α-AlLiH4
functional: DFT (r2SCAN)
theoretical band gap: 5.1 eV